* gadolinium scandate (GdScO3) (P21/m), (001) surface, 12.0 Å thick: r2SCAN surface formation energy 0.86 J/m2
* (10-10) ScZr2N3 surface (P-3m1), 11.1 Å thick: optB86b-vdW (remark: doubtful: it includes the strain energy of another functional's geometry) surface formation energy 3.37 J/m2
* (110) HfRuFeGa surface (F-43m), 8.6 Å thick: SOGGA (remark: doubtful: it includes the strain energy of another functional's geometry) surface formation energy 2.38 J/m2
* (100) TaFeSi surface (Pnma), 6.1 Å thick: PBEsol surface formation energy 3.40 J/m2
* Rb2PdH4 (P42/mnm), (100) surface, 14.5 Å film: BEEF-vdW (remark: doubtful: it includes the strain energy of another functional's geometry) surface formation energy 0.24 J/m2
* HgGeS (P3m1), (11-20) surface, 10.7 Å film: r2SCAN surface formation energy 0.23 J/m2
* (11-20) CuGePS surface (R3m), 3.7 Å thick: r2SCAN surface formation energy 0.54 J/m2
* MgPt2Al (I4/mmm), (100) surface, 8.2 Å film: vdW-DF-cx (remark: doubtful: it includes the strain energy of another functional's geometry) surface formation energy 1.75 J/m2
* Mg2Zn3Se4Te (R3m), (11-20) surface, 6.2 Å film: r2SCAN+SOC (remark: doubtful: it includes the strain energy of another functional's geometry) surface formation energy 0.40 J/m2
* (11-20) Zr4SnC2Se surface (P-6m2), 6.8 Å thick: r2SCAN surface formation energy 2.01 J/m2
* manganese antimonate (MnSb2O6) (P-31m), (11-20) surface, 7.8 Å thick: PBEsol surface formation energy 1.26 J/m2
* (110) Hf2PdCu surface (P4/mmm), 9.2 Å thick: HSE06 (remark: doubtful: it includes the strain energy of another functional's geometry) surface formation energy 1.74 J/m2